Calculated properties

MoB$_2$ (Pmmn) by r²SCAN+rVV10 -> N(E) within ~0.2 eV of E$_F$ 0.188 states/eV per atom
Pd$_7$Zn (Fm$\bar{3}$m) by MS2 -> N(E) within ~0.2 eV of E$_F$ 1.415 states/eV per atom